First-principles data

HSEsol run on ZrNb2C2 [Immm] finished: density of states within about 0.2 eV of the Fermi level = 0.248 states/eV per atom